Calculations on an Ir_Ru center in Sr2CaRuO6 [No. 14] (sublattice concentration 1/4) with PBEsol (remark: doubtful) yield a density of states within about 0.4 eV of the Fermi level of 0.375 states/eV per atom, a spin polarisation near the Fermi level of 43.97 %, a net spin moment of the cell of 3.008 μB and a largest spin moment on one atom of 1.139 μB.